DFT results

When Li4TiCO6 (C2) (-2% biaxial strain in the (001) plane) is calculated with HSE06, the computed smallest direct gap is 6.306 eV.